Computed values

- cubic Y2O3, Ni interstitial (Ni_{i}): r2SCAN with HSE06 band edges (remark: a lower state may be missing; less sure for a partly filled d or f shell; a charge may not be stable; the carriers may be the host's own; the host's gap may be too narrow) transition level above valence band (-1/-2) 5.54 eV, transition level below conduction band (-1/-2) 0.11 eV